Simulation summary

| Crystal | System | Functional | Remark | Result |
|---|---|---|---|---|
| reaction of the F⁻ anion with GeH2(SiH3)–SiH3 (model compound for SiGe) that cleaves the Ge–Si linkage in water | 4 extra explicit H2O, [etchant] = 1 M, direct route, no adduct | r2SCAN-D4/SMD//B3LYP-D4 | this method missed its lab check | G_rel of the reactant complex (RC) at 25 °C, with the infinitely separated reactants set to zero 23.0 kJ/mol; Gibbs energy of the first transition state relative to the separated reactants (Ge-F forms, Ge-O forms and Ge-Si breaks, 25 °C) 173.0 kJ/mol; Gibbs free energy of the intermediate (bond cleaved, new group on the central atom) relative to the separated reactants at 25 °C 163.5 kJ/mol; ΔG(TS2, Ge–F cleavage + H transfer) vs. separated reactants at 25 °C 159.2 kJ/mol; Gibbs energy ΔG of the post-reactive complex relative to the reactants at infinite separation (25 °C) 44.7 kJ/mol |
| Si(SiH3)(OH)2-SiH3 + HO2⁻ reaction in water (Si–Si bond oxidation, silicon cluster model) | no additional explicit water molecules, 1 M etchant, stepwise oxidation | DLPNO-CCSD(T)/CBS//B3LYP-D4 plus ωB97M-V/SMD solvation | this method missed its lab check; with so few waters the separated reactants lie too high, so the etchant seems too reactive | G_rel of the reactant complex (RC) at 25 °C, with the infinitely separated reactants set to zero -28.3 kJ/mol; ΔG‡(TS1) vs. separated reactants (Si–O formation + H transfer, 25 °C) 2.0 kJ/mol; G_rel of the intermediate (adduct, 25 °C, separated reactants as reference) -32.2 kJ/mol; ΔG(TS2) vs. separated reactants (Si–O forming, Si–Si and O–O breaking, 25 °C) -27.7 kJ/mol; Gibbs energy ΔG of the post-reactive complex relative to the reactants at infinite separation (25 °C) -588.7 kJ/mol |
| H3O⁺-assisted hydrolysis of the Ge–N bond of GeF3-NH2 (a model cluster for the oxidized germanium nitride surface) in water | 3 additional explicit water molecules, 1 M etchant, associative mechanism | PBE0-D3(BJ)/SMD//B3LYP-D4 | this method missed its lab check | G_rel of the reactant complex (RC) at 25 °C, with the infinitely separated reactants set to zero 29.0 kJ/mol; G(TS1) − G(separated reactants) for Ge–O formation at 25 °C 33.1 kJ/mol; relative free energy ΔG of the adduct IM1 at 25 °C (separated reactants taken as zero) 13.4 kJ/mol; relative Gibbs energy of the adduct INT2 (25 °C, separated reactants as zero) -24.0 kJ/mol; free energy of the Ge–O bond-forming transition state TS3 relative to the isolated reactants at 25 °C -9.3 kJ/mol; Gibbs free energy of the third intermediate (adduct) relative to the separated reactants at 25 °C -59.5 kJ/mol |
| the aqueous cleavage of the Si-O bond of Si(OH)3-OSi(NH2)3 (a cluster model of silicon oxynitride) by H3PO4 | 3 further explicit waters, etchant at 1 mol/L, associative path | r2SCAN-D4/SMD//B3LYP-D4 | this method missed its lab check | G_rel of the reactant complex (RC) at 25 °C, with the infinitely separated reactants set to zero -33.8 kJ/mol; G(TS1) − G(separated reactants) for Si–O formation at 25 °C 15.3 kJ/mol; G_rel of the intermediate (adduct, 25 °C, separated reactants as reference) 5.1 kJ/mol; Gibbs free energy of TS2 (Si–O bond cleavage with 2 H transfers) relative to the separated reactants at 25 °C 29.3 kJ/mol; Gibbs energy ΔG of the post-reactive complex relative to the reactants at infinite separation (25 °C) -23.2 kJ/mol |